DFT results

Crystal, Symmetry, Method, Result
ScMg2Au3, "P-3m1, #164", DFT-r2SCAN, average Bader volume per Sc atom 10.6 Å^3; average Bader volume per Mg atom 5.8 Å^3; average Bader volume per Au atom 28.8 Å^3
Fr3Cu3As2, "R-3m, #166", r2SCAN + SOC, hole-band spin splitting 0.00 meV; α (VB spin splitting) 0.00 eV Å; spin splitting of the conduction band 0.00 meV; k-linear conduction-band spin-splitting coefficient 0.00 eV Å
GaAlSn, "F-43m, #216", DFT-r2SCAN, perceptual lightness L* 96; a* -3; CIELAB b* 7; metric chroma C*ab 8
MgPd3, Pmmn, DFT-r2SCAN, "spectral width of the hyperbolic regime 0.00 eV; mean ε2 over 800–2500 nm (interband only, no Drude term) 40"